r²SCAN+SOC predicts that the (110) surface of TiNb2Ru3 [P4/mmm] (8.6 Å film) has a near-Fermi-level density of states (DOS, window half-width ≈ 0.2 eV) of 0.741 states/eV per atom.